PBEsol on HSE06 geometries gives a sulfur substitutional on oxygen next to a silicon substitutional on hafnium (S_O–Si_Hf) in baddeleyite-type HfO₂ (charge +1, spin 1/2, on the O site with 4 Hf at a mean 2.20 Å, about C1 symmetry, nucleus: Si with 4 O at 1.66 to 1.83 Å and 1 S at 2.18 Å, part of the defect, 2.18 Å from the atom with the most spin) (remark: this charge is never the stable one) a Voronoi spin population of the atom of -0.004 electrons.